Computed values

1. hydroxyl-terminated alpha-Al2O3 (0001) (15.3 bridging OH per nm²) at a HF coverage of 0.7 per nm², removal of one surface atom as H2O(g), surface unit cell of 1.37 nm²: r2SCAN+rVV10 (remark: not checked against measurements; a rebuilt layer, which a real surface needn't reach; an upper bound) lowest-energy removal cost among the sites examined, any ligands taken off the surface 0.64 eV
2. HF-treated TiO2 anatase (101) (bare before treatment, 7.8 HF/nm² adsorbed), removal of one surface atom as H2O(g), surface unit cell of 1.16 nm²: HSE06//r2SCAN+rVV10 (remark: not checked against measurements; a rebuilt layer, which a real surface needn't reach; an upper bound) lowest-energy removal cost among the sites examined, any ligands taken off the surface 0.66 eV
3. OH-covered m-HfO2(-111) with 2.3 nm⁻² on-top and 2.3 nm⁻² bridge-bonded OH, after one-for-one Cl-for-OH exchange of 4.6 OH nm⁻², removal of one surface atom as HfCl4(g), surface unit cell of 1.31 nm²: rev-vdW-DF2//r2SCAN+rVV10 (remark: not checked against measurements; an upper bound) lowest-energy removal cost among the sites examined, any ligands taken off the surface 6.91 eV
4. Cl-covered InP(110) at a coverage of 8.2 Cl atoms/nm², starting from the clean surface, removal of one surface atom as PCl3(g), surface unit cell of 1.47 nm²: r2SCAN+rVV10 (remark: not checked against measurements; a rebuilt layer, which a real surface needn't reach; an upper bound) lowest-energy removal cost among the sites examined, any ligands taken off the surface 2.37 eV
5. Si(100)-(2×1):H (one H on each dimer atom) with 3.4 H per nm² replaced by F, removal of one surface atom as SiF(g), surface unit cell of 1.18 nm²: rev-vdW-DF2//r2SCAN+rVV10 (remark: not checked against measurements; an upper bound) lowest-energy removal cost among the sites examined, any ligands taken off the surface 5.76 eV
6. initially bare Si0.5Ge0.5(100), with buckled dimers (p(2×2)), after adsorbing 6.5 F per nm², removal of one surface atom as SiF4(g), surface unit cell of 1.23 nm²: HSE06//r2SCAN+rVV10 (remark: not checked against measurements; a rebuilt layer, which a real surface needn't reach; an upper bound; one random arrangement of the alloy) lowest-energy removal cost among the sites examined, any ligands taken off the surface 1.26 eV
7. Cu(100) + 15.8 Br/nm² (adsorbed on the bare surface), removal of one surface atom as Cu(g), surface unit cell of 1.01 nm²: rev-vdW-DF2//r2SCAN+rVV10 (remark: not checked against measurements; a rebuilt layer, which a real surface needn't reach; an upper bound) lowest-energy removal cost among the sites examined, any ligands taken off the surface 3.51 eV
8. rearranged form of amorphous Si3N4 with NH2 and NH, after adsorbing 3.4 HCl per nm², removal of one surface atom as SiCl4(g), 1.16 nm² cell: r2SCAN+rVV10 (remark: not checked against measurements; a rebuilt layer, which a real surface needn't reach; an upper bound; one patch of a glass that a learned potential made) lowest-energy removal cost among the sites examined, any ligands taken off the surface 4.73 eV
9. Al(110) + 4.4 F/nm² (adsorbed on the bare surface), removal of one surface atom as AlF(g), surface unit cell of 0.90 nm²: rev-vdW-DF2//r2SCAN+rVV10 (remark: not checked against measurements; a rebuilt layer, which a real surface needn't reach; an upper bound) lowest-energy removal cost among the sites examined, any ligands taken off the surface 2.14 eV
10. AlN(10-10), with one NH2 on each top Al and one H on each top N, after adsorbing 1.1 HCl per nm², removal of one surface atom as NH3(g), 0.93 nm² cell: r2SCAN+rVV10 (remark: not checked against measurements; an upper bound) lowest-energy removal cost among the sites examined, any ligands taken off the surface 0.67 eV
11. rearranged form of amorphous SiO2 with OH, after adsorbing 4.1 HF per nm², removal of one surface atom as SiF4(g), 1.45 nm² cell: HSE06//r2SCAN+rVV10 (remark: not checked against measurements; a rebuilt layer, which a real surface needn't reach; an upper bound; one patch of a glass that a learned potential made) lowest-energy removal cost among the sites examined, any ligands taken off the surface 4.32 eV
12. W(110) + 14.2 O/nm² (adsorbed on the bare surface), removal of one surface atom as W(g), surface unit cell of 0.85 nm²: r2SCAN+rVV10 (remark: not checked against measurements; an upper bound) lowest-energy removal cost among the sites examined, any ligands taken off the surface 11.26 eV
13. initially bare NiAl(110), after adsorbing 1.1 Br per nm², removal of one surface atom as Ni(g), 0.92 nm² cell: rev-vdW-DF2//r2SCAN+rVV10 (remark: not checked against measurements; an upper bound) lowest-energy removal cost among the sites examined, any ligands taken off the surface 5.54 eV
14. initially clean w-ZnO(10-10) after exchanging 6.0 O per nm² for 2 Cl each, removal of one surface atom as ZnCl2(g), surface unit cell of 1.34 nm²: rev-vdW-DF2//r2SCAN+rVV10 (remark: not checked against measurements; an upper bound) lowest-energy removal cost among the sites examined, any ligands taken off the surface 2.29 eV
15. Cl-covered TiN(100) at a coverage of 1.4 Cl atoms/nm², starting from the clean surface, removal of one surface atom as TiCl(g), surface unit cell of 0.71 nm²: r2SCAN+rVV10 (remark: not checked against measurements; an upper bound) lowest-energy removal cost among the sites examined, any ligands taken off the surface 7.82 eV
16. HBr/m-ZrO2(-111) at a coverage of 6.8 HBr per nm², starting from the clean surface, removal of one surface atom as ZrBr4(g), surface unit cell of 1.33 nm²: RPBE//r2SCAN+rVV10 (remark: not checked against measurements; a rebuilt layer, which a real surface needn't reach; an upper bound) lowest-energy removal cost among the sites examined, any ligands taken off the surface 0.17 eV